## tetragonal ZrAl₂Si (I4̄m2)
r²SCAN results
CIELAB lightness L*: 78
a* (CIELAB colour): 2
b* value: -1
C* value in CIELAB color space: 2

## tetragonal Hf₃Sn (I4/mmm)
r²SCAN results
CIELAB lightness L*: 75
a* (CIELAB colour): 1
b* value: -3
C* value in CIELAB color space: 3

## monoclinic TaPt₃Cu (C2/c)
r²SCAN results
CIELAB lightness L*: 79
a* (CIELAB colour): -1
b* value: 3
C* value in CIELAB color space: 3

## tetragonal YPd₅Au₂ (I4/mmm)
r²SCAN results
CIELAB lightness L*: 79
a* (CIELAB colour): 2
b* value: 3
C* value in CIELAB color space: 4